Simulation summary

* cubic Ca-Ag compound Ca3Ag8 (Im-3m): r²SCAN stiffness matrix element C11 76.1 GPa, stiffness matrix element C12 46.2 GPa, stiffness matrix element C44 25.0 GPa